{"formula": "NiPd4", "case": "(001) slab, t_film ≈ 9 Å, surface ∥ parent {100}_cubic, outermost Pd → Au", "xc": "r2SCAN", "DOS near EF (about ±0.2 eV) [states/eV per atom]": 0.630, "electron spin polarization in an energy window around EF [%]": -52.56, "maximum local spin moment [μ_B]": 1.039}
{"formula": "silver tricyanomethanide", "sg": "Ima2", "case": "Pt-on-Ag substitution (Pt_Ag), substitution level 1/6", "xc": "DD-r²SCANH", "computed electronic gap between occupied and empty levels [eV]": 3.623, "total spin moment ms of the cell [μ_B]": 1, "maximum local spin moment [μ_B]": 0.442}
{"formula": "InCl3", "case": "Ti substituting for In in a sheet, 1 in 8", "xc": "r2SCAN", "E_vac − E_CBM [eV]": 5.08}
{"formula": "InCoIrHf", "sg": "F-43m", "case": "(110)-oriented surface, d_slab = 6.7 Å", "xc": "PBEsol", "mean nearest-neighbour (NN) spacing [angstrom]": 2.617, "extent of the slab's atomic coordinates along the surface normal [angstrom]": 5.078, "minimum nearest-neighbour distance [angstrom]": 2.523}
{"formula": "Pd5Hf3", "sg": "P4/mmm", "case": "(110)-oriented surface, d_slab = 9.6 Å", "xc": "mBEEF", "DOS near EF (about ±0.2 eV) [states/eV per atom]": 0.599}
{"formula": "RhBi2", "sg": "P21/c", "case": "(010) surface, 13.6 Å film", "xc": "PBEsol", "DOS near EF (about ±0.2 eV) [states/eV per atom]": 0.500}
{"formula": "MoNb2HfC4", "sg": "C2/m", "case": "(010)-oriented surface, d_slab = 6.3 Å", "xc": "PBEsol", "DOS near EF (about ±0.2 eV) [states/eV per atom]": 0.432}
{"formula": "Co2Ir2Ru", "case": "(0001) slab, film thickness ~10 Å, plane indexed on the ordered lattice, Rh replacing the outermost Ir atoms", "xc": "PBEsol", "mean nearest-neighbour (NN) spacing [angstrom]": 2.524, "height difference Δz between the highest and lowest atoms [angstrom]": 8.117, "substituent–host NN distance in the slab [angstrom]": 2.515}
{"formula": "Pb7S3Se4", "sg": "C2/m", "xc": "PET-OMAD-S (machine-learned potential)", "Hill-averaged shear modulus GH [GPa]": 23.20, "isotropic Young's modulus in the Voigt–Reuss–Hill (VRH) scheme [GPa]": 60.18, "VRH Poisson's ratio": 0.297, "polycrystalline longitudinal elastic wave velocity vl [km s⁻¹]": 3.147, "shear sound speed (polycrystalline) [km s⁻¹]": 1.692, "elastic Debye temperature θD [K]": 186.9}
{"formula": "GaMnZr2Hf3Sb2", "sg": "Amm2", "xc": "PET-OMat-S (machine-learned potential)", "E_form [eV per atom]": -0.35}
{"formula": "Mo9Ta2", "sg": "P-1", "xc": "MVS", "computed band gap [eV]": 0.00}
{"formula": "Sn2HgBi2", "sg": "P-1", "case": "(001) surface, 11.5 Å film", "xc": "OFR2", "workfunction [eV]": 4.04}
{"formula": "Cu2Sb2S5", "case": "Sn substituting for Sb in a sheet, 1 in 8", "xc": "N12", "remark": "doubtful: the cells may differ in a second way, such as a distortion that only some of them made, so their differences needn't come from the stated change", "DOS near EF (about ±0.4 eV) [states/eV per atom]": 0.539}
{"formula": "Zn3HgCd2Se6", "sg": "Cm", "case": "Cl-on-Se substitution (Cl_Se) (next to 1 Cd, 2 Hg and 1 Zn), substitution level 1/18", "xc": "r²SCAN+SOC", "remark": "doubtful: it includes the strain energy of another functional's geometry", "substitution energy E_sub [eV]": 0.46}
{"formula": "sodium orthothioborate", "sg": "C2/c", "case": "neutral vacant B site (Va_B), 28 atoms/cell", "xc": "r²SCAN+rVV10", "remark": "doubtful", "total spin moment ms of the cell [μ_B]": 0.500, "maximum local spin moment [μ_B]": 0.199}
{"formula": "ZnBeI4", "sg": "I222", "case": "Cu-on-Zn substitution (Cu_Zn), substitution level 1/8", "xc": "HSE06+D3", "a [angstrom]": 6.390, "b [angstrom]": 6.450, "length of lattice vector c [angstrom]": 11.44, "mean dopant–neighbour distance over the 4 closest atoms [angstrom]": 2.576, "ΔV_atom/V_atom [%]": 0.111}
{"formula": "D019 Ir3Mo", "case": "Fe-on-Mo substitution (Fe_Mo), substitution level 1/6", "xc": "TM", "remark": "doubtful: it includes the strain energy of another functional's geometry", "substitution energy E_sub [eV]": 0.94}
{"formula": "InSc2YN4", "sg": "Imma", "case": "(110)-oriented surface, d_slab = 9.2 Å", "xc": "HSE06", "computed direct band gap [eV]": 2.281}
{"formula": "ReVWMoS8", "sg": "Cm", "xc": "LDA", "remark": "doubtful: it includes the strain energy of another functional's geometry", "mixing enthalpy with respect to Imm2 W2VReS8 and Imm2 Mo2VReS8 [meV/atom]": -0.857}
{"formula": "Nb5S2", "sg": "I4/mmm", "xc": "BLYP", "remark": "doubtful: it includes the strain energy of another functional's geometry", "E_form [eV per atom]": -0.50}
{"formula": "Co5Pt4Ni4", "sg": "I4/m", "case": "(101) surface, 10.2 Å film", "xc": "PBEsol", "workfunction [eV]": 4.71}
{"formula": "AlRhHf", "sg": "Pnma", "case": "(001)-oriented surface, d_slab = 11.2 Å", "xc": "vdW-DF3-opt1", "workfunction [eV]": 4.11}
{"formula": "NaCuZrTe3", "sg": "Pnma", "case": "(100) surface, 14.7 Å film", "xc": "r2SCAN", "ionisation energy [eV]": 3.64}
{"formula": "MgLa2Zn3", "sg": "P4/mmm", "xc": "HSE06", "remark": "doubtful: it relaxed to a cell whose proportions differ from the given one's by over 8%", "mean atomic volume [Å3/atom]": 24.3}